Simulation summary

Crystal  System  Method  Remark  Core-level C 1s binding-energy shift (relative to C bonded to O and 2 C in gaseous Hhfac, a mean over 2 such atoms) [eV]
fluorinated bixbyite In2O3(111), with 3.4 bridging F per nm²  C atom (in C5HF6O2; bonded to O and 2 C; one of 2 alike) of reacted hexafluoroacetylacetone (enol) (split into C5HF6O2 (on In) and H (on O)), coverage 0.56 per nm²  PBEsol ΔSCF on r²SCAN+rVV10 geometries  not checked against measurements; other products may be lower; less sure, as electrons probably drifted into a level that the hole pulls down  -1.42